r2SCAN+U gives rhombohedral Ni₂MnGeO₆ (space group R3̄, rhombohedral) a ΔH_f of -1.66 eV per atom. r2SCAN+rVV10 predicts that triclinic SO (space group P1, triclinic) has a ΔH_f of -0.79 eV per atom. r2SCAN gives NaLi2Ti3H3F18 (space group P1) a ΔH_f of -3.09 eV per atom. r2SCAN predicts that orthorhombic Sr₅As₂S₂ (space group Pmc2₁, orthorhombic) has a ΔH_f of -1.82 eV per atom. r2SCAN+rVV10 predicts that PdC (space group P-3) has a ΔH_f of 0.08 eV per atom. r2SCAN predicts that trigonal MnScN₂ (space group P3m1, trigonal) has a ΔH_f of -1.14 eV per atom. r2SCAN+rVV10 predicts that MgMoF8 (space group P-1) has a ΔH_f of -3.03 eV per atom. r2SCAN+rVV10 gives monoclinic ZrO₂(CO₂) (space group C2, monoclinic) (without spin polarization) a ΔH_f of -2.51 eV per atom. r2SCAN gives tetragonal MgAl₂Si₂ (space group P4₂/nmc, tetragonal) a ΔH_f of 0.05 eV per atom. r2SCAN predicts that ReFeNi2 (space group Pmmn) has a ΔH_f of 0.07 eV per atom. r2SCAN predicts that orthorhombic Co₆RhPt (space group Pmma, orthorhombic) has a ΔH_f of -0.05 eV per atom. r2SCAN+U predicts that YVO3 (space group P63mc) has a ΔH_f of -3.15 eV per atom. r2SCAN+rVV10 predicts that orthorhombic SiO (space group Cmcm, orthorhombic) has a ΔH_f of -1.84 eV per atom. In experiments on SiO (amorphous), the formation enthalpy is -445.6 kJ/mol (298 K). r2SCAN+rVV10 gives triclinic Tl₄Ag₂Hg₅Te₈ (space group P1̄, triclinic) a ΔH_f of -0.20 eV per atom. r2SCAN+U predicts that cubic FeSc₃O₆ (space group Ia3̄, cubic) has a ΔH_f of -3.36 eV per atom. r2SCAN+rVV10 predicts that monoclinic Bi₂Nb₄O₁₃ (space group C2, monoclinic) has a ΔH_f of -2.54 eV per atom. r2SCAN+rVV10 predicts that monoclinic Ag₂MnSe₃S (space group Pc, monoclinic) has a ΔH_f of -0.35 eV per atom. r2SCAN+rVV10 gives rhombohedral SiB₂CS₂ (space group R3m, rhombohedral) a ΔH_f of -0.41 eV per atom. r2SCAN+U gives rhombohedral Co₅AsO₈ (space group R3̄m, rhombohedral) a ΔH_f of -1.34 eV per atom. r2SCAN gives monoclinic Fe₃InO₆ (space group Pc, monoclinic) a ΔH_f of -1.69 eV per atom. r2SCAN predicts that Sr2MgO2(SO4) (space group P-1) has a ΔH_f of -2.50 eV per atom. r2SCAN+rVV10 predicts that monoclinic ZrSeF₂ (space group P2/m, monoclinic) has a ΔH_f of -3.07 eV per atom. r2SCAN+rVV10 gives hexagonal BAs (space group P6₃/mmc, hexagonal) (without spin polarization) a ΔH_f of 0.33 eV per atom. r2SCAN+rVV10 predicts that triclinic Au₂MoO₄(CO₂) (space group P1̄, triclinic) has a ΔH_f of -1.21 eV per atom. r2SCAN+rVV10 gives GaHfF7 (space group Cmme) a ΔH_f of -3.57 eV per atom. r2SCAN+U+rVV10 predicts that orthorhombic MnRhO₂(SeO₃) (space group P2₁2₁2₁, orthorhombic) has a ΔH_f of -1.26 eV per atom. r2SCAN gives L12 TiCo₃ (space group Pm3̄m, cubic) a ΔH_f of -0.16 eV per atom. r2SCAN+rVV10 gives Ag2SeO3 (space group P-3) a ΔH_f of -0.54 eV per atom. In experiments on Ag2SeO3 (P21/c), the formation enthalpy is -0.6278 eV/atom (298.15 K, solution calorimetry). r2SCAN predicts that monoclinic SrZnSb₃ (space group C2/m, monoclinic) has a ΔH_f of -0.41 eV per atom. r2SCAN+U predicts that monoclinic Cu₂NiV₂O₈ (space group C2/m, monoclinic) has a ΔH_f of -1.70 eV per atom. r2SCAN predicts that In4WO5 (space group P-1) has a ΔH_f of -1.50 eV per atom. r2SCAN predicts that monoclinic Sc₃O₄ (space group C2/c, monoclinic) has a ΔH_f of -3.62 eV per atom.